Simulation summary

Task: estimate the HSE06 hybrid DFT result for Ga1 O6 Pd1 Te1 (C2/c).
Answer: calculated min. direct gap 1.64 eV